Formula, System, Theory, Remark, Frozen-fragment dissociation energy for loss of neutral H2O [eV]
"amorphous HfO2 with 6.7 OH per nm², then modified (added HCl: 0.8 per nm²)", "recoil ejection of H2O from the surface, kick along the outward normal to the group H2O as a whole, which has 1 O-Hf bond to the surface and whose O lies 0.73 Å below the highest atom, 1.19 nm² cell at 0 K", DFT (r2SCAN), not checked against measurements; a learned potential made the glass, 2.23